{"formula": "adsorbed MoN(PF3)3 on β-phase Mo2N(001) with a mixed Mo–N termination", "xc": "rev-vdW-DF2", "remark": "this method missed its lab check; the program warned about an electronic state", "formation energy relative to Mo(s), HF(g), PH3(g), NH3(g) and H2(g) [eV]": -7.28}
{"formula": "RuO[CH3C(NCH3)2] adsorbate on the (10-15) facet of Ru", "case": "Me-amd: N,N'-dimethylacetamidinate", "xc": "optB88-vdW//rev-vdW-DF2", "remark": "the same calculation in rev-vdW-DF2 missed its lab check", "formation energy relative to Ru(s), CH4(g), NH3(g), H2O(g) and H2(g) [eV]": 1.80}
{"formula": "N occupying the oxygen site in amorphous 4:1:1 In-Ga-Zn oxide", "case": "on O site, pre-defect bond distances to Ga/In/In = 1.82/2.11/2.17 Å, EC − EF = 0, w.r.t. ½N2 and ½O2", "xc": "r2SCAN", "remark": "a learned potential made the glass; not checked against measurements, and a related check on crystals missed; one site in one model", "formation energy of the defect in the +1 charge state [eV]": 5.44, "formation energy of the defect in the -1 charge state [eV]": 4.59}
{"formula": "O-vacancy defect near the interface of an amorphous ZrO2 film on amorphous Al2O3", "case": "3.1 Å into a-ZrO2 from interface 2, 2 Zr neighbors, EF = E_VBM(a-ZrO2), O2 molecule reference", "xc": "HSE06", "remark": "one site in one model; not checked against measurements", "formation energy, charge state +1 [eV]": 2.16}